{"formula": "CoTe2O5", "sg": "Pbcn, orthorhombic", "xc": "r2SCAN+U", "occupation n_2p per O atom": 5.1, "centroid of the occupied O 2p PDOS (E_VBM = 0) [eV]": -3.73}
{"formula": "La6SiAs2S3", "sg": "C2/m, monoclinic", "xc": "r2SCAN+rVV10", "As 4s-band center vs. EF (occupied states) [eV]": -10.39, "occupation n_4p per As atom": 3.7, "As 4p-band center vs. EF (occupied states) [eV]": -2.42, "occupation n_3p per S atom": 4.6, "S 3p-band center vs. EF (occupied states) [eV]": -4.28}
{"formula": "AgAuF6", "sg": "P312, trigonal", "xc": "r2SCAN shifted to the HSE06 gap", "index of refraction at 589 nm for light polarized perpendicular to the c-axis": 2.79, "n (E ∥ c, λ = 589 nm)": 2.47}
{"formula": "B2 RuGa", "sg": "Pm-3m", "xc": "r²SCAN", "remark": "metallic, and in good metals electrons carry most of the heat", "electronic part of the thermal conductivity at 300 K derived from the electrical resistivity via the W–F law [W m-1 K-1]": 70, "B/G": 2.20, "longitudinal elastic wave velocity (vl) [km s⁻¹]": 5.89, "shear sound velocity [km s⁻¹]": 3.13, "Debye-averaged speed of sound [km s⁻¹]": 3.50, "Debye temperature θD [K]": 438, "minimum lattice thermal conductivity κ_min [W m-1 K-1]": 1.2}